DFT results

1. SiO2 on 4H-SiC(1-100), C atom (bonded to 1 C at 1.66 Å and 3 Si at 1.88 to 1.94 Å; bonded to the added C; 1.3 Å into the 4H-SiC from the interface) at C on Si's site (charge 0; 2.0 Å into the 4H-SiC from the interface) in a stack: r²SCAN ΔSCF on HSE06 geometries (remark: atoms' shifts narrowly missed their lab check; one small model of the interface) C 1s BE shift (reference: mean peak position inside defect-free 4H-SiC) 0.70 eV
2. Ru(0001) with 1 ML of H in fcc sites, C atom (in a molecule with no bond to the surface; bonded to H, 2 C and Ru; one of 8 alike) of intact adsorbed Ru(EtCp)2, adsorbate coverage of 0.99 per nm²: PBEsol ΔSCF on r²SCAN+rVV10 geometries (remark: not checked against measurements; the hole is probably overscreened in this small cell) core-level C 1s binding-energy shift (relative to C bonded to H, 2 C and Ru in gaseous Ru(EtCp)2, a mean over 8 such atoms, after adding the adsorbate-free surface's work function) -0.50 eV
3. chlorinated α-Al2O3(0001) slab with a terminal Cl density of 5.1 nm⁻² and a bridging OH density of 5.1 nm⁻², C atom (in C4H10AlO; bonded to 3 H and Al) of the adsorbed product of the step O-H* + AlMe2(OiPr) → O-AlMe(OiPr)* + CH4, adsorbate coverage of 0.73 per nm²: HSE06 ΔSCF on r²SCAN+rVV10 geometries (remark: not checked against measurements; the product may have lower forms) C 1s XPS chemical shift vs. gas-phase DMAI (its C bonded to 3 H and Al) 0.03 eV
4. a-HfO2 (6.7 F/nm²), C atom (bonded to 3 H and C; one of 2 alike) of intact adsorbed ZnEt2, adsorbate coverage of 0.84 per nm²: r²SCAN ΔSCF on r²SCAN+rVV10 geometries (remark: not checked against measurements; one small patch, and a learned potential made the glass; the surface is metastable, as it has a lower form; a bond of the surface opens) C 1s core-level shift (CLS) relative to C bonded to 3 H and C in gas-phase ZnEt2 -0.42 eV, initial-state part of the C 1s shift (relative to C bonded to 3 H and C in gaseous ZnEt2) 0.62 eV, final-state (screening) component of the C 1s core-level shift relative to C bonded to 3 H and one C neighbour in gaseous diethylzinc -1.04 eV
5. TiO2(110) (rutile, fluorinated, 5.2 terminal F nm⁻² + 5.2 bridging F nm⁻²), C atom (bonded to 3 H and O) of intact adsorbed MeOH, adsorbate coverage of 0.87 per nm²: r²SCAN ΔSCF on r²SCAN+rVV10 geometries (remark: not checked against measurements; one of several forms of this termination; the surface is metastable, as it has a lower form) C 1s XPS chemical shift from C bound to 3 H and one O in gaseous methanol 0.43 eV, initial-state part of the C 1s shift (relative to C bonded to 3 H and O in gaseous MeOH) 1.94 eV, final-state (screening) part of the C 1s shift (relative to C bonded to 3 H and O in gaseous MeOH) -1.51 eV
6. amorphous InGaZnO4 bearing 6.9 OH groups per square nanometer, C atom (in C8H18N2W; bonded to 3 H and C; one of 6 alike) of the adsorbed product of the step O-H* + O-W(NtBu)2(NMe2)* → (O)2W(NtBu)2* + HNMe2 (earlier: W(NtBu)2(NMe2)2 binds at O-H and loses NMe2 as HNMe2), adsorbate coverage of 0.86 per nm²: PBEsol ΔSCF on r²SCAN+rVV10 geometries (remark: not checked against measurements; one small patch, and a learned potential made the glass; the surface is metastable, as it has a lower form; the product may have lower forms) core-level C 1s binding-energy shift (relative to C bonded to 3 H and C in gaseous W(NtBu)2(NMe2)2) -0.28 eV
7. a-Si3N4 terminated by F (4.3 nm⁻²) and NH (4.3 nm⁻²), C atom (bonded to 3 H and Al; one of 2 alike) of intact adsorbed AlMe2Cl, adsorbate coverage of 0.86 per nm²: HSE06 ΔSCF on r²SCAN+rVV10 geometries (remark: not checked against measurements; one small patch, and a learned potential made the glass; the surface is metastable, as it has a lower form) C 1s photoelectron binding-energy shift ΔEb, taking C bonded to 3 H and Al in gaseous AlCl(CH3)2 as zero -2.20 eV
8. α-cristobalite SiO2(101) slab with single (Q3) silanols at a coverage of 4.9 nm⁻², C atom (in C6H20Hf2N3O3; bonded to 3 H and N; one of 6 alike) of the adsorbed product of the step Hf-O-H* + Hf(NMe2)4 → Hf-O-Hf(NMe2)3* + HNMe2 (earlier: HfCl4 binds at O-H and loses Cl as HCl, then H2O replaces the grafted group's Cl with OH, releasing HCl (three times)), adsorbate coverage of 0.61 per nm²: r²SCAN ΔSCF on r²SCAN+rVV10 geometries (remark: not checked against measurements; the product may have lower forms) core-level shift of C 1s, referenced to C bonded to 3 H and N in isolated Hf(NMe2)4, mean of 8 such atoms -0.18 eV, initial-state term of the C 1s BE shift, ref. C bonded to 3 H and N in gaseous Hf(NMe2)4 (average of 8 such atoms) 0.45 eV, ΔEFS for C 1s relative to C bonded to 3 H and N in gaseous Hf(NMe2)4, mean of 8 such atoms -0.63 eV
9. clean monoclinic ZrO2(-111) surface, C atom (bonded to 3 H and C; 1.9 Å above the adsorbate-free surface's top heavy atom; one of 2 alike) of intact adsorbed AlEt3, adsorbate coverage of 0.75 per nm²: PBEsol ΔSCF on r²SCAN+rVV10 geometries (remark: not checked against measurements) C 1s BE shift from gas-phase Et3Al (reference atom: C bonded to 3 H and C) -0.78 eV
10. hydroxylated wurtzite ZnO(0001) with a bridging OH density of 5.6 × 10¹⁴ cm⁻², C atom (in C10H14InO4; bonded to O and 2 C; one of 4 alike) of the adsorbed product of the step O-H* + In(acac)3 → O-In(acac)2* + Hacac, adsorbate coverage of 0.92 per nm²: PBEsol ΔSCF on r²SCAN+rVV10 geometries (remark: not checked against measurements; the slab has an unscreened polarization field; the product may have lower forms; less sure, as electrons probably drifted into a level that the hole pulls down) core-level C 1s binding-energy shift (relative to C bonded to O and 2 C in gaseous In(acac)3) -1.77 eV
11. bromine-passivated Si(100)-2×1 surface with a single Br on every dimer atom, C atom (in C2H6Ga; bonded to 3 H and Ga; one of 2 alike) of reacted GaMe3 (split into C2H6BrGa (with Br from the slab, with no bond to the surface) and CH3 (on Si)), adsorbate coverage of 0.85 per nm²: HSE06 ΔSCF on r²SCAN+rVV10 geometries (remark: not checked against measurements; other products may be lower) C 1s binding energy shift with respect to C bound to 3 H and one Ga in gaseous trimethylgallium -0.51 eV
12. pristine copper (110) substrate, C atom (in C6H5CoO; bonded to H, 2 C and Co; one of 3 alike) of the adsorbed product of the step CoCp(CO)2 → Co(C5H5)(CO)* + CO*, adsorbate coverage of 0.93 per nm²: r²SCAN ΔSCF on r²SCAN+rVV10 geometries (remark: not checked against measurements; the product may have lower forms) core-level C 1s binding-energy shift (relative to C bonded to H, 2 C and Co in gaseous CoCp(CO)2, after adding the adsorbate-free surface's work function) -1.83 eV, initial-state part of the C 1s shift (relative to C bonded to H, 2 C and Co in gaseous CoCp(CO)2, after adding the adsorbate-free surface's work function) 0.47 eV, final-state (screening) part of the C 1s shift (relative to C bonded to H, 2 C and Co in gaseous CoCp(CO)2, after adding the adsorbate-free surface's work function) -2.30 eV
13. 4H-carborundum, Ag in an interstitial position, 4H polytype, charge +1, atom: C with 4 Si at 1.82 to 2.07 Å and 1 Ag at 2.11 Å, 2.1 Å from the defect: r²SCAN ΔSCF (remark: such values missed their lab check) C 1s binding energy shift with respect to the corresponding site in the pristine bulk 0.68 eV, C 1s BE shift referenced to the mean over C sites in the pristine host 0.65 eV, C 1s initial-state CLS vs. the equivalent site in defect-free bulk 1.00 eV, ΔEB(C 1s) due to final-state effects (vs. the same site in the pristine host) -0.32 eV
14. bare Ir(111), C atom (bonded to H, 2 C and Ir; one of 5 alike) of intact adsorbed (1,3-cyclohexadiene)(methylcyclopentadienyl)iridium, coverage 0.98 per nm²: RPBE ΔSCF on r²SCAN+rVV10 geometries (remark: not checked against measurements; partly dissociated, with a bond stretched by over 18%) core-level C 1s binding-energy shift (relative to C bonded to H, 2 C and Ir in gaseous Ir(MeCp)(chd), a mean over 5 such atoms, after adding the adsorbate-free surface's work function) -0.41 eV
15. pristine molybdenum (110) substrate, C atom (in C2H6FSi; bonded to 3 H and Si) of reacted SiMe3F (split into C2H6FSi (on Mo) and CH3 (on Mo)), adsorbate coverage of 0.89 per nm²: r²SCAN ΔSCF on r²SCAN+rVV10 geometries (remark: not checked against measurements; other products may be lower) core-level C 1s binding-energy shift (relative to C bonded to 3 H and Si in gaseous SiMe3F, after adding the adsorbate-free surface's work function) -1.20 eV, initial-state part of the C 1s shift (relative to C bonded to 3 H and Si in gaseous SiMe3F, after adding the adsorbate-free surface's work function) 0.96 eV, final-state (screening) part of the C 1s shift (relative to C bonded to 3 H and Si in gaseous SiMe3F, after adding the adsorbate-free surface's work function) -2.16 eV